DFT results

formula	system	method	remark	bond dissociation energy (BDE) at 0 K [eV]
gas-phase dissociation AlMe(OAc) → AlMe + OAc	-	CCSD(T)//ωB97X-D3(BJ)	not checked against measurements	4.23
gas-phase dissociation SiH3(dmae) → SiH2(dmae) + H	dmae: 2-dimethylaminoethoxo	ωB97M-V//ωB97X-D3(BJ)	not checked against measurements	3.87
gas-phase dissociation SiH2Et → SiHEt + H	-	ωB97M-V//ωB97X-D3(BJ)	not checked against measurements	2.75
gas-phase dissociation Me2S2 → CH3SS + CH3	parent molecule: dimethyl disulfide	ωB97M-V//ωB97X-D3(BJ)	not checked against measurements	2.51
the gas-phase dissociation TiCpH2 → TiCpH + H	-	r2SCAN-D4//ωB97X-D3(BJ)	not checked against measurements	2.45
vapor-phase elimination of atomic O from HCOF to give CHF	-	ωB97M-V//ωB97X-D3(BJ)	not checked against measurements	7.97
vapor-phase elimination of atomic Cl from ZrF<sub>3</sub>Cl to give ZrF<sub>3</sub>	-	PBE0-D3(BJ)//ωB97X-D3(BJ)	not checked against measurements	5.04
gas-phase dissociation acnac → CH3C(O)CHC(CH3)N + CH3	parent molecule: the neutral radical of the 4-methylamino-3-penten-2-onato ligand	PBE0-D3(BJ)//ωB97X-D3(BJ)	not checked against measurements	3.02